Simulation summary

Formula & Space group & Theory & Result \\
\hline
Bi$_{2}$InNbO$_{7}$ & Pmna & hybrid DFT (HSE06) & formation energy -1.74 eV/atom \\
YCrO$_{4}$F & P2$_{1}$/c & DFT (r2SCAN) & formation energy -2.86 eV/atom \\
KSH(001) surface & P2$_{1}$/m & r2SCAN+rVV10 & ionization potential 4.83 eV \\
LiScTe$_{2}$(10$\bar{1}$2) surface & P$\bar{3}$m1 & DFT (r2SCAN) & surface energy 0.37 J/m2 \\